Simulation summary

GGA-PBEsol gives Al2 As1 Ga2 P3 (Pm) ((100)-plane biaxial strain: +3.6%) a length of lattice vector a of 6.668 Å, a b-axis length of 4.038 Å, a unit cell dimension c of 6.986 Å, a ρ_calc of 3.402 g/cm³, a mean nearest-neighbor separation of 2.389 Å and a shortest Al–neighbor distance in the first coordination shell of 2.389 Å.